First-principles data

* KBaBi (space group P6_3/mmc): GW (G0W0 from r²SCAN) calculated min. direct gap 0.457 eV
* W2Mo13 (space group P-1), neutral Vac(W), 30-atom supercell, Mo-rich conditions: GGA-PBEsol ΔE_f 3.10 eV
* Fe6Mn2Co (space group R-3): r²SCAN (remark: doubtful: the cell isn't fully relaxed) formation energy per atom 0.09 eV/atom
* TiNb2AlC3 (space group R3m), Ta substituting for Nb (6-fold site), 1 in 8: mBEEF electronic density of states near the Fermi level (within about 0.4 eV) 0.428 states/eV per atom